DFT-HSE06 run on Hf on Si's site near the interface of monoclinic HfO2(001) on amorphous SiO2, z = 0.9 Å into a-SiO2 (z = 0 at interface 2), bonding neighbors: 4 O (remark: one site in one model; this method missed its lab check) finished: Fermi level above the monoclinic HfO2 VBM at which charge states 0 and -1 have equal formation energy = 5.59 eV, (0/-1) trap depth below the conduction band of monoclinic HfO2 (EC − ET) = 0.09 eV, (0/-1) charge transition level above the a-SiO2 VBM = 6.20 eV, (0/-1) charge transition level below the CBM of amorphous SiO2 = 1.27 eV